DFT results

SiO2(101) (α-cristobalite, 4.9 single SiOH/nm²), tricarbonyl(trimethylenemethane)ruthenium adsorbed on a full inhibitor layer of (dimethylamino)trimethylsilane (bound by SiMe3(NMe2) + H* → SiC3H9* + C2H7N; 2.5 per nm²), less one molecule per cell,, cell footprint 1.63 nm²
functional: optB88-vdW//r²SCAN+rVV10
remark: not checked against measurements
energy of molecular adsorption, with negative values meaning bound: -0.95 eV

bare (100) face of TiN, reaction C2F3O2* → CF3* + CO2 at a full inhibitor layer of CF3COOH (bound by CF3COOH → C2O2F3* + ½ H2; 5.6 per nm²), cell footprint 1.78 nm²
functional: RPBE//r²SCAN+rVV10
remark: r2SCAN+rVV10 missed its lab check on layers' densities and losses
ΔE_rxn (adsorbed products): 2.25 eV
ΔE_rxn to the separated products: 1.28 eV
desorption energy E_des of the gas-phase product: -0.97 eV

non-crystalline InGaZnO4 with 6.9 surface OH groups per square nanometer, reaction Hf(OtBu)4 → Hf(OtBu)3* + OtBu* (with one of the surface's OH pulled off it and onto the Hf in the product's settled form; Hf(OtBu)4 = tetrakis(tert-butoxo)hafnium), cell footprint 2.33 nm²
functional: ωB97M-V//r²SCAN+rVV10
remark: not checked against measurements; one patch of a glass that a learned potential made; the slab has a lower form
annealed-surface reaction energy, separated reactants to adsorbed products: -1.92 eV

bare W(110), reaction HfCl4 → HfCl3* + Cl* at a full inhibitor layer of butanethiol (bound by BuSH → C4H9S* + ½ H2; 6.1 per nm²), 1.48 nm² cell, gas at 10 Pa
functional: transition-state theory on rev-vdW-DF2//r²SCAN+rVV10
remark: not checked against measurements; from a constrained structure, not a true saddle; the final products' energy is unknown; the top may be a constrained point on the way into the layer; with estimated vibrations
log10 of the net turnover frequency in s⁻¹ at 150 °C, neglecting competing reactions: -47.2
log10 of the net turnover frequency in s⁻¹ at 250 °C, neglecting competing reactions: -38.4
log10 of the net turnover frequency in s⁻¹ at 350 °C, neglecting competing reactions: -32.4

bare Ru(0001) slab, dimethylbis(methylcyclopentadienyl)hafnium adsorbed on a full inhibitor layer of aniline (bound by aniline → C6H6N* + ½ H2; 1.9 per nm²), cell footprint 1.57 nm²
functional: transition-state theory on r²SCAN+rVV10
remark: not checked against measurements; with estimated vibrations
Arrhenius desorption activation energy of the intact molecule at 250 °C: 0.93 eV
log10(A_des / s⁻¹) for molecular desorption at 250 °C: 18.4
log10 of the first-order rate constant for molecular desorption in s⁻¹ at 150 °C: 7.3
log10 of the first-order rate constant for molecular desorption in s⁻¹ at 250 °C: 9.5
log10 of the first-order rate constant for molecular desorption in s⁻¹ at 350 °C: 10.9

distorted cubic TaN(100), bare, tetrakis(dimethylamido)hafnium adsorbed on a full inhibitor layer of bis(dimethylamino)dimethylsilane (bound by SiMe2(NMe2)2 → SiC4H12N* + C2H6N*; 1.3 per nm²), less one molecule per cell,, cell footprint 1.54 nm²
functional: optB88-vdW//r²SCAN+rVV10
remark: not checked against measurements; its electronic state is in doubt; the ideal slab's distortion is peculiar to this cell
energy of molecular adsorption, with negative values meaning bound: -3.37 eV

a-MoO3 with 4.1 OH/nm² (Mo native oxide model), reaction O-H* + Mo(MeCp)(CO)2(NO) → O-Mo(CO)2(NO)* + MeCpH (Mo(MeCp)(CO)2(NO) = dicarbonyl(methylcyclopentadienyl)(nitrosyl)molybdenum), A = 1.46 nm², P = 10 Pa
functional: transition-state theory on optB88-vdW//r²SCAN+rVV10
remark: r2SCAN+rVV10 missed its lab check on sticking probabilities; a higher saddle may lie on the way; a lower path may exist; a spin crossing wasn't calculated; a structure isn't fully relaxed; one patch of a glass that a learned potential made; with estimated vibrations
log10 of the net turnover frequency in s⁻¹ at 150 °C, neglecting competing reactions: -3.3
log10 of the net turnover frequency in s⁻¹ at 250 °C, neglecting competing reactions: -3.0
log10 of the net turnover frequency in s⁻¹ at 350 °C, neglecting competing reactions: -2.9
log10 of the net turnover frequency in s⁻¹ at 450 °C, neglecting competing reactions: -2.8

bare Cu(100) slab, reaction [C6H6N]* + Ru(EtCp)2 → EtCp* + [C6H6N]Ru(EtCp) (Ru(EtCp)2 = bis(ethylcyclopentadienyl)ruthenium) at a full inhibitor layer of aniline (bound by aniline → C6H6N* + ½ H2; 3.9 per nm²), A = 1.01 nm², P = 10 Pa
functional: transition-state theory on rev-vdW-DF2//r²SCAN+rVV10
remark: not checked against measurements; a higher saddle may lie on the way; a surface atom is drawn up, over an unknown barrier; an inhibitor lifts off the surface, over an unknown barrier; crowded by its periodic images; from a constrained structure, not a true saddle; the true top may be higher; with estimated vibrations
log10 of the net turnover frequency in s⁻¹ at 150 °C, neglecting competing reactions: -40.5
log10 of the net turnover frequency in s⁻¹ at 250 °C, neglecting competing reactions: -32.9
log10 of the net turnover frequency in s⁻¹ at 350 °C, neglecting competing reactions: -27.7

NH2/NH-terminated amorphous Si3N4 (4.3 NH2/nm², 4.3 NH/nm²), reaction [C2H4S2]H* + Hf(NMe2)4 → [C2H4S2]Hf(NMe2)3* + HNMe2 (Hf(NMe2)4 = tetrakis(dimethylamido)hafnium) at a full inhibitor layer of 1,2-ethanedithiol (bound by ethanedithiol + NH2* → C2H5S2* + NH3; 3.4 per nm²), less one molecule per cell,, A = 1.16 nm², P = 10 Pa
functional: transition-state theory on HSE06-D3(BJ)//r²SCAN+rVV10
remark: not checked against measurements; its edge-sharing tetrahedra may be unusually reactive; one patch of a glass that a learned potential made; the reference layer relaxed to a lower form; the slab has a lower form; with estimated vibrations
log10 of the net turnover frequency in s⁻¹ at 150 °C, neglecting competing reactions: 4.1
log10 of the net turnover frequency in s⁻¹ at 250 °C, neglecting competing reactions: 3.3
log10 of the net turnover frequency in s⁻¹ at 350 °C, neglecting competing reactions: 2.3

non-crystalline HfO2 with 6.7 surface OH groups per square nanometer, reaction O-[C3H9Si]* + Hf(NO3)4 → O-Hf(NO3)3* + [C3H9Si]NO3 at a full inhibitor layer of (dimethylamino)trimethylsilane (bound by SiMe3(NMe2) + H* → SiC3H9* + C2H7N; 2.5 per nm²), less one molecule per cell,, cell footprint 1.19 nm²
functional: r²SCAN+rVV10
remark: not checked against measurements; one patch of a glass that a learned potential made
ETS relative to the separated reactants: -0.25 eV
surface reaction barrier starting from the adsorbed state: 2.03 eV
ΔE, separated reactants → adsorbed products: -0.82 eV
E(separated products) − E(separated reactants): -0.23 eV

bare Co(0001) slab, reaction Hf(NEtMe)4 → C12H31HfN4* + H* (by C-H scission; Hf(NEtMe)4 = tetrakis(ethylmethylamido)hafnium), A = 1.47 nm², P = 10 Pa
functional: transition-state theory on rev-vdW-DF2//r²SCAN+rVV10
remark: this method missed its lab check on sticking probabilities; with estimated vibrations
kB T² d ln k/dT for the reaction from the adsorbed state at 250 °C: 0.39 eV
log10 of the first-order rate constant for reaction of the adsorbed species, in s⁻¹, at 250 °C: 11.2
log10(k_−1/s⁻¹) for the reverse step at 250 °C: 6.1
log10 of the reaction probability at 250 °C: 0.0

bare Ru(0001) versus 4H-SiC(0001), with one OH on each top Si atom, initial uptake of (1-ethyl-1,4-cyclohexadiene)(ethylbenzene)ruthenium with no inhibitor, precursor at 10 Pa
functional: transition-state theory on rev-vdW-DF2//r²SCAN+rVV10 (no better than guessing on published processes)
remark: this method missed its lab check on sticking probabilities; first steps on ideal surfaces, not a film's selectivity; the limits are for a further step that takes 1 s or no time; this approach missed its lab check on selectivity; uptake on Ru(0001) may be too high; uptake on hydroxylated SiC is rough
log₁₀ of uptake rate on Ru(0001) over hydroxylated SiC (lower limit, 150 °C): 19.9
log₁₀ of uptake rate on Ru(0001) over hydroxylated SiC (lower limit, 250 °C): 17.1
log₁₀ of uptake rate on Ru(0001) over hydroxylated SiC (lower limit, 350 °C): 15.2
upper limit of log10 of the uptake rate on Ru(0001) over that on hydroxylated SiC at 150 °C: 27.8
upper limit of log10 of the uptake rate on Ru(0001) over that on hydroxylated SiC at 250 °C: 25.4
upper limit of log10 of the uptake rate on Ru(0001) over that on hydroxylated SiC at 350 °C: 22.2

non-crystalline Al2O3 with 7.2 surface OH groups per square nanometer, reaction O-H* + MoO2Cl2 → O-MoO2Cl* + HCl at a full inhibitor layer of trimethoxy(phenyl)silane (bound by SiPh(OMe)3 + H* → SiC8H11O2* + CH4O; 1.8 per nm²), cell footprint 1.11 nm²
functional: ωB97M-V//r²SCAN+rVV10
remark: not checked against measurements; one patch of a glass that a learned potential made; the slab has a lower form
ETS relative to the separated reactants: -0.11 eV
surface reaction barrier starting from the adsorbed state: 0.77 eV
ΔE, separated reactants → adsorbed products: -0.21 eV
E(separated products) − E(separated reactants): -0.56 eV

H-covered Si0.5Ge0.5(100)-(2×1) in which both atoms of every dimer carry one H each, reaction Ge-H* + Si3H8 → Ge-SiH2(SiH3)* + SiH4, A = 1.22 nm², P = 10 Pa
functional: transition-state theory on rev-vdW-DF2//r²SCAN+rVV10
remark: this method missed its lab check on sticking probabilities; one random arrangement of the alloy; with estimated vibrations
log10 of the net turnover frequency in s⁻¹ at 150 °C, neglecting competing reactions: -17.4
log10 of the net turnover frequency in s⁻¹ at 250 °C, neglecting competing reactions: -14.1
log10 of the net turnover frequency in s⁻¹ at 350 °C, neglecting competing reactions: -11.9
log10 of the net turnover frequency in s⁻¹ at 450 °C, neglecting competing reactions: -10.3

bare Mo(110), MoO2Cl2 adsorbed on a full inhibitor layer of butyltrihydroxysilane (bound by Si(nBu)(OH)3 → SiC4H11O3* + ½ H2; 5.2 per nm²), 1.54 nm² cell
functional: transition-state theory on r²SCAN+rVV10
remark: not checked against measurements; the adsorbed precursor is ionized, so this holds only at about one per cell; the reference layer relaxed to a lower form; with estimated vibrations
Arrhenius desorption activation energy of the intact molecule at 400 °C: 0.74 eV
log10 of the first-order rate constant for molecular desorption in s⁻¹ at 250 °C: 9.2
log10 of the first-order rate constant for molecular desorption in s⁻¹ at 400 °C: 10.9
log10 of the first-order rate constant for molecular desorption in s⁻¹ at 550 °C: 11.9

w-CoO(0001) with a bridging OH density of 5.7 × 10¹⁴ cm⁻² (Co native oxide model), reaction [C6H6N]* + MoO2Cl2 → Cl* + [C6H6N]MoO2Cl at a full inhibitor layer of aniline (bound by aniline + OH* → C6H6N* + H2O; 3.6 per nm²), less one molecule per cell,, A = 1.40 nm², P = 10 Pa
functional: transition-state theory on r²SCAN+rVV10
remark: not checked against measurements; an unconfirmed saddle; other bonds change too; with estimated vibrations
log10 of the net turnover frequency in s⁻¹ at 250 °C, neglecting competing reactions: 0.7
log10 of the net turnover frequency in s⁻¹ at 400 °C, neglecting competing reactions: 4.1
log10 of the net turnover frequency in s⁻¹ at 550 °C, neglecting competing reactions: 4.1

OH-terminated disordered RuO2 layer on Ru(0001) at 3.8 OH/nm², modelling native ruthenium oxide, reaction C4H9S* + H2 → BuSH + H* at a full inhibitor layer of butanethiol (bound by BuSH + OH* → C4H9S* + H2O; 3.8 per nm²), cell footprint 1.57 nm²
functional: rev-vdW-DF2//r²SCAN+rVV10
remark: r2SCAN+rVV10 missed its lab check on layers' densities and losses; a structure isn't fully relaxed; its electronic state is in doubt; one patch of a glass that a learned potential made; other bonds change too
ΔE, separated reactants → adsorbed products: -0.12 eV
desorption energy E_des of the gas-phase product: 1.79 eV

bare C54-phase TiSi2(001), reaction C2H5O* + H2 → EtOH + H* at a full inhibitor layer of ethanol (bound by EtOH → C2H5O* + H*; 5.1 per nm²), cell footprint 1.57 nm²
functional: r²SCAN+rVV10
remark: this method missed its lab check on layers' densities and losses; other bonds change too; the reference surface relaxed to a lower form; the slab has a lower form; the surface rearranged as it relaxed
ΔE, separated reactants → adsorbed products: 0.35 eV
E(separated products) − E(separated reactants): 1.56 eV
desorption energy E_des of the gas-phase product: 1.21 eV